When Nb7Fe8Sb8 (F-43m) is calculated with r2SCAN meta-GGA, the modulus of elasticity in shear is 72 GPa and the elastic modulus is 184 GPa.
We ran r2SCAN meta-GGA on H6 Si1 Sr1 (C2/c, monoclinic) and found that its modulus of elasticity in shear is 23 GPa and its elastic modulus is 58 GPa.
When brezinaite (Cr₃S₄) (C2/m, monoclinic) is calculated with r2SCAN meta-GGA, the modulus of elasticity in shear is 44 GPa and the elastic modulus is 111 GPa.
In the lab, NiFe2O4 (Fd-3m) shows a Young's modulus of 180 GPa. In the lab, NiFe2O4 (trevorite, Fd-3m) shows a shear modulus of 71.3 GPa (ultrasonic). We ran r2SCAN+U on NiFe2O4 (C2/m) and found that its modulus of elasticity in shear is 74 GPa and its elastic modulus is 196 GPa.